According to LDA, TaVGe in I4/mmm has a DOS near EF (about ±0.2 eV) of 0.574 states/eV per atom.
At the HSE06+D3(BJ) level, C₁₆H₆Cl₂N₄ in P2₁/c shows a conduction-band effective mass of 2.65 m0.
At the r²SCAN level, SrTiV₂O₈ in P3̄m1 (initial symmetry P3̄) shows a volume of 14.6 A^3/atom.
According to GGA-PBEsol, Ba2Au6In in Fm-3m has a formation energy per atom of -0.50 eV per atom.
At the MACE-MPA-0 (machine-learned potential) level, Ba₃GeO in Pm3̄m shows a bulk modulus K of 41 GPa.
According to HSE, Ru₂Ir₄CoCu in C222 has a DOS near EF (about ±0.2 eV) of 0.609 states/eV per atom, a spin polarization P close to the Fermi level of -22.99 % and a highest spin magnetic moment among all atomic sites of 2.295 μ_B.
According to AM05, LuNiGa₂ in Cmcm has a volume of 15.9 A^3/atom.
According to r2SCAN+D3(BJ), Sn₄S₅Te₃ in P3m1 (-2% strain applied along the [11̄00] axis) has an average strain perpendicular to the loading direction of 0.697 %.
According to GGA-PBEsol, In₃S₄ in Fd3̄m (+2% biaxial strain in (001), no Poisson relaxation) has a DOS near EF (about ±0.4 eV) of 0.336 states/eV per atom and an average of the two in-plane principal stresses (tension taken as positive) of 2.325 GPa.
At the PET-MAD-S 1.6+D3(BJ) (machine-learned potential) level, RbAgF₆ in R3̄ shows a VRH shear modulus G of 9.20 GPa, a modulus of elasticity (Hill average) of 24.45 GPa, an elastic constant C11 of 45.18 GPa, an elastic constant C12 of 18.55 GPa, an elastic constant C13 of 10.73 GPa and an elastic constant C33 of 45.09 GPa.
According to r²SCAN, YSbCu₂Te₄ in P2/m has a formation energy per atom of -0.55 eV per atom.
At the mBJ level, Ga₂Te₅ in I4/m (+3% [100] uniaxial strain, lateral dimensions fixed) shows a conduction-band effective mass of 0.25 m0.
According to r²SCAN, LiOsCl₆ in R3̄m (P = 1 GPa) (remark: doubtful: the cells may be in different spin or electronic states, so their differences needn't come from the stated change) has a total magnetic moment per atom of 0.38 Bohr magnetons per atom.
At the LDA level, CmS₂ in P2₁/m (+1.6% strain applied along the [001] axis) shows a total magnetic moment per atom of 0.00 Bohr magnetons per atom.
At the r²SCAN level, WMoIrCu in Pmm2 (-1% strain applied along the [010] axis) shows a longest center-to-vertex distance in the Mo coordination polyhedron of 2.851 Å and an average strain perpendicular to the loading direction of 0.289 %.
According to r²SCAN, La2Ir3CuGa4 in P-4m2 (-1% biaxial strain in the (110) plane) (remark: doubtful) has a strain-induced change in total energy of 0.870 meV atom⁻¹.
According to PET-MAD-S 1.6 (machine-learned potential), TiNbPd₈ in P4/m (P = 6 GPa) has a volume of 14.7 A^3/atom.
According to PBEsol+U, CuAlS₂ in R3̄m has a harmonic average of the effective mass of holes over crystal directions of 0.645 m0. Experimentally, CuAlS2 (I-42d) has a hole mass of 1.1 m_e (single crystal, heavy holes, topmost valence band V1, from exciton translation mass 1.0-1.3, exciton reflectivity analysis).
At the rMS-RPBEl level, Pb₂CdSSe₂ in I4mm (remark: doubtful: the gap is so narrow that the bands may be crossed or inverted) shows a computed Eg of 0.03 eV.
At the DD-RSH-CAM level, C₇H₈P₄Te in P2₁ shows a computed Eg of 1.10 eV.
At the HSEsol level, Sc₂Rh₄TlAl in P4/mmm shows a computed Eg of 0.00 eV.
According to GGA-PBEsol, NbMoCr3C2 in Cm has a volume of 10.5 A^3/atom.
According to SevenNet-l3i5+D3(BJ) (machine-learned potential), NaMgYI₆ in P312 (in the unit cell of NaMgBiI₆) has a VRH shear modulus G of 7.39 GPa, a modulus of elasticity (Hill average) of 19.63 GPa, an elastic constant C11 of 32.17 GPa, an elastic constant C12 of 16.39 GPa, an elastic constant C13 of 12.76 GPa and an elastic constant C33 of 25.56 GPa.
At the HSE level, MgBeSnPbAs₄ in P1 shows a computed Eg of 0.57 eV.